- clean Co(0001) surface, surface Co atom (bonded to 9 Co, and to Si of the adsorbate; level with the adsorbate-free surface's top heavy atom; one of 2 alike) beside the adsorbed product of the step SiMe3* → SiMe2* + Me* (earlier: SiMe3(NMe2) dissociates at its bond to NMe2), adsorbed at an areal density of 1.19/nm²: RPBE ΔSCF on r2SCAN+rVV10 geometries (remark: its lab check passed, but had no case like this; the product may have lower forms; about the mean of a spin-split line) ΔEB(Co 2p3/2) relative to the substrate line -0.07 eV
- bare CoSi2(111), ending in a Si-Co-Si trilayer, surface Co atom (bonded to 7 Si, and to C of the adsorbate; 0.7 Å below the adsorbate-free surface's top heavy atom) beside intact adsorbed CO2, coverage 0.91 per nm²: RPBE ΔSCF on r2SCAN+rVV10 geometries (remark: its lab check passed, but had no case like this) ΔEB(Co 2p3/2) relative to the substrate line 0.32 eV